{"formula": "gas-phase ion-pair formation e⁻ + CoCp(CO) → Co(CO)⁺ + Cp⁻ + e⁻", "xc": "ωB97M-V//ωB97X-D3(BJ)", "remark": "not checked against measurements; unsure, as CCSD(T) disagrees", "reaction threshold energy from thermochemistry at 0 K [eV]": 8.65}
{"formula": "dissociation of WH₂F₃⁻ into WH₂F₂ and F⁻ in the gas phase", "xc": "ωB97M-V//ωB97X-D3(BJ)", "remark": "not checked against measurements; a ground state's spin is unsure; spin-contaminated", "ΔE_diss(0 K) [eV]": 3.59}
{"formula": "an O vacancy near the interface of Si4O5N2 on Si(001)", "case": "4.3 Å into the amorphous Si4O5N2 from interface 1, at a site bonded to 2 Si", "xc": "HSE06", "remark": "one site in one model; one charge is only metastable; this method missed its lab check", "mass-weighted atomic displacement on charge capture or emission, ΔQ (+2/+1) [amu^½ Å]": 3.5}
{"formula": "Si₃₆N₂₂C₂₈H₅₄ model of a-SiCN:H at 39 at% H", "case": "reaction Si-N + HBr → Si-Br + H-N of one molecule with one Si-N bond, at one 1.77 Å bond picked as typical, with the attacked Si bonded to 1 N and 3 C, and the leaving N to 3 Si at angles of 113° and 119° to the bond, with the molecule beside it, before it reacts", "xc": "r²SCAN+rVV10", "remark": "the glass is a bond-switching model; the molecule is no longer intact at the start", "Si–N distance for the scissile bond (attacked to departing atom) [Å]": 1.90, "Si–Br_mol distance at the attacked Si [Å]": 4.24, "separation of the migrating hydrogen from the molecule-derived bromine [Å]": 2.56, "N···H distance (leaving atom to transferred atom) [Å]": 1.06}
{"formula": "OH-terminated amorphous Al₂O₃ (7.2 OH nm⁻²)", "case": "reaction [C2H3O2]* + MoOCl4 → Cl* + [C2H3O2]MoOCl3* at a full inhibitor layer of acetic acid (bound by AcOH + OH* → C2H3O2* + H2O; 5.4 per nm²), 1.11 nm² cell", "xc": "optB88-vdW//r²SCAN+rVV10", "remark": "not checked against measurements; one patch of a glass that a learned potential made; other bonds change too; the reference layer relaxed to a lower form; the slab has a lower form", "adsorbed-product state energy with respect to the isolated reactants [eV]": 0.34}
{"formula": "gas-phase reaction SbMe3 → SbMe2 + Me", "xc": "a collision-limit estimate on ωB97M(2)//PBE0-D3(BJ)", "remark": "not checked against measurements", "log10(k∞,max/s⁻¹) at 200 °C": -9.7, "log10(k∞,max/s⁻¹) at 300 °C": -4.8, "log10(k∞,max/s⁻¹) at 400 °C": -1.4}
{"formula": "NH adsorbed on α-cristobalite SiO2(101) with 2.4 OSiMe3 and 2.4 OH per nm²", "case": "coverage 0.61 per nm², intact", "xc": "ωB97M-V//r²SCAN+rVV10", "remark": "not checked against measurements; one of several forms of this termination; at best metastable, as a reacted form is lower in r2SCAN+rVV10", "adsorption energy, negative when adsorption is favourable [eV]": -0.40}
{"formula": "the reaction BH2* → BH* + H* on Mo(321)", "xc": "rev-vdW-DF2", "remark": "not checked against measurements", "ΔE_rxn (species adsorbed separately) [eV]": -0.11}